r²SCAN run on alpha-Al2O3 in R-3c, complex of substitutional silicon on the aluminum site and substitutional magnesium on the aluminum site (remark: some electrons of Mg_Al–Si_Al(-4) may be the host's own) finished: metastable ε(4-/3-) − Ev = 7.42 eV